First-principles data

Q: What does AM05 give for Ga<sub>4</sub>Mo (Immm) (pressure: 4 GPa) (remark: doubtful)?
A: The mean density of states in a window of roughly ±0.2 eV centred on E<sub>F</sub> is 0.220 states/eV per atom.

Task: estimate the PW91 result for CsCl-type HfRu.
Answer: mean density of states in a window of roughly ±0.2 eV centred on E<sub>F</sub> 0.241 states/eV per atom, Fermi-surface average of v<sub>F</sub> 6.851 10⁵ m/s, modulus of rigidity (Hill average) 95.61 GPa, E<sub>Hill</sub> 247.2 GPa, single-crystal elastic constant C11 374.7 GPa and single-crystal elastic constant C12 111.1 GPa

Q: What does PBE give for PdNiZn2 (P4/mmm) (+0.8% uniaxial strain along [110])?
A: The mean density of states in a window of roughly ±0.2 eV centred on E<sub>F</sub> is 0.401 states/eV per atom, the Fermi-surface average of v<sub>F</sub> is 5.976 10⁵ m/s, the E<sub>strained</sub> − E<sub>unstrained</sub> is 0.308 meV atom⁻¹ and the stress along the uniaxial loading direction (positive for tension) is 1.177 GPa.

Q: What does LDA give for Al<sub>2</sub>Cu<sub>5</sub>Ni (R-3m) (-1% biaxial strain parallel to (11-20))?
A: The mean density of states in a window of roughly ±0.2 eV centred on E<sub>F</sub> is 0.310 states/eV per atom.

Task: estimate the PBEsol result for Co<sub>6</sub>TaTi (P4/mmm) ((100) biaxial strain, ε<sub>∥</sub> = +4.5%, ε<sub>⊥</sub> = 0) (remark: doubtful).
Answer: mean density of states in a window of roughly ±0.2 eV centred on E<sub>F</sub> 1.108 states/eV per atom, near-E<sub>F</sub> spin polarization -86.54 % and maximum spin magnetic moment on a single atom 1.050 μ_B

Q: What does PBEsol give for Ti3Co3GeSi2 (P-6) (+2.4% uniaxial strain along [1-100], other dimensions held)?
A: The mean density of states in a window of roughly ±0.2 eV centred on E<sub>F</sub> is 0.811 states/eV per atom.

Task: estimate the LDA result for TaTe<sub>4</sub>W (P-6m2).
Answer: mean density of states in a window of roughly ±0.2 eV centred on E<sub>F</sub> 0.532 states/eV per atom

Q: What does LDA give for Pb2HfTaO6 (P4/mmm) (+1% biaxial strain in the (001) plane)?
A: The mean density of states in a window of roughly ±0.2 eV centred on E<sub>F</sub> is 0.334 states/eV per atom.

Task: estimate the PBE result for NTiW (P31m) (+1.2% biaxial strain parallel to (0001)).
Answer: mean density of states in a window of roughly ±0.2 eV centred on E<sub>F</sub> 0.442 states/eV per atom, E<sub>strained</sub> − E<sub>unstrained</sub> 4.977 meV atom⁻¹ and mean in-plane stress (negative in compression) 5.648 GPa

Task: estimate the AM05 result for C<sub>2</sub>MoSi (P3m1).
Answer: mean density of states in a window of roughly ±0.2 eV centred on E<sub>F</sub> 0.426 states/eV per atom

Q: What does WC give for IrRu<sub>2</sub>Ti (P4/mmm)?
A: The mean density of states in a window of roughly ±0.2 eV centred on E<sub>F</sub> is 1.109 states/eV per atom and the Fermi-surface average of v<sub>F</sub> is 3.446 10⁵ m/s.

Q: What does optB88-vdW give for Al<sub>6</sub>CuRu<sub>2</sub> (C2/m) (pressure: 10 GPa)?
A: The mean density of states in a window of roughly ±0.2 eV centred on E<sub>F</sub> is 0.199 states/eV per atom.

Task: estimate the LDA result for NbSbTe<sub>4</sub> (P-6m2).
Answer: mean density of states in a window of roughly ±0.2 eV centred on E<sub>F</sub> 0.894 states/eV per atom

Task: estimate the PBE result for WTiS2Se2 (P-6m2).
Answer: mean density of states in a window of roughly ±0.2 eV centred on E<sub>F</sub> 0.208 states/eV per atom

Q: What does PBEsol give for NiSe (nickel selenide) (F-43m)?
A: The mean density of states in a window of roughly ±0.2 eV centred on E<sub>F</sub> is 0.970 states/eV per atom, the Fermi-surface average of v<sub>F</sub> is 5.465 10⁵ m/s, the modulus of rigidity (Hill average) is 11.23 GPa, the E<sub>Hill</sub> is 32.52 GPa, the single-crystal elastic constant C11 is 113.6 GPa and the single-crystal elastic constant C12 is 98.69 GPa.

Q: What does r²SCAN+rVV10 give for GeHg2SnO5 (P3m1)?
A: The mean density of states in a window of roughly ±0.2 eV centred on E<sub>F</sub> is 0.156 states/eV per atom.